(11-20)-oriented Bi1 Ga1 O3 surface (R-3), thickness t = 10.3 Å | r²SCAN | ionisation energy 6.25 eV
Sr3CaAg4 (P4/mmm), neutral Sr vacancy (site 1 of 3), 32-atom cell, from the pure elements | HSE (remark: doubtful: it includes the strain energy of another functional's geometry) | ΔEf 1.17 eV
Ga1 Mn3 N1 (R-3m) | PBEsol+DMFT | largest screened d-shell local moment in the paramagnetic phase 1.269 μ_B | maximum equal-time d-shell moment 2.314 μ_B
Al1 Ga1 In1 N4 Sc1 (Pm) | GGA-PBEsol | calculated band gap 1.80 eV
VAl2Cl8 (C2/c), neutral Al vacancy, 44-atom cell | r²SCAN+D3(BJ) | total spin moment per cell 9 μ_B | largest single-site spin moment (m_max) 2.524 μ_B
In8 Se1, (100) surface slab, t ≈ 11 Å, outermost In atoms replaced with Fe | r²SCAN | electronic DOS in a window of about ±0.2 eV centered on the Fermi energy 0.495 states/eV per atom | spin polarisation of the electronic states near the Fermi level -39.18 % | largest single-site spin moment (m_max) 3.129 μ_B
Au3 Ga1 In1 Sn1 (P21/m), neutral Au monovacancy (V_Au) (next to 3 Au, 3 Ga, 3 In and 1 Sn), 24-atom supercell | r²SCAN+SOC | electronic DOS in a window of about ±0.4 eV centered on the Fermi energy 0.337 states/eV per atom
(11-20)-oriented Ga2 In1 Rh1 Sc4 surface (R-3m), thickness t = 11.8 Å | optPBE-vdW | electronic DOS in a window of about ±0.2 eV centered on the Fermi energy 0.667 states/eV per atom
Cl1 F1 Ge1 (P1) | rVV10 | lattice parameter a 4.447 angstrom | lattice parameter b 5.408 angstrom | c-axis length 6.021 angstrom
P1 Te2 Y3, (10-10) surface slab, slab thickness of about 11 Å, surface indexed in the ordered cell | MVS | electronic DOS in a window of about ±0.2 eV centered on the Fermi energy 0.513 states/eV per atom
As4 B5 Ga3 N4 (Cm), neutral Ga antisite on the As site (Ga_As) (site 4 of 4), pure-element reservoirs, 32-atom supercell | r²SCAN | ΔEf -0.28 eV
TaIrZn2 (I-4m2) | mBEEF (remark: doubtful: it includes the strain energy of another functional's geometry) | enthalpy of formation -0.28 eV/atom
I3 Sc1, Lu atom occupying a Sc lattice site (Lu_Sc) in a sheet, substitution level 1/8 | GGA-PBEsol | ΔE_sub -0.28 eV
(010)-oriented Cu5 Pd1 Zn6 surface (Cmmm), thickness t = 11.4 Å | HISS | calculated band gap 0.00 eV
Lu1 Mn1 Ru1 Si2 (I-4m2) | HSE | magnetic moment 0.59 μ_B/atom
Au4 In3 Sb1 (Pmm2), Hg atom occupying an Au lattice site (Hg_Au) (next to 2 Au, 3 In and 4 Sb), substitution level 1/16 | PET-MAD-S 1.6 (machine-learned potential) | ΔE_sub 0.51 eV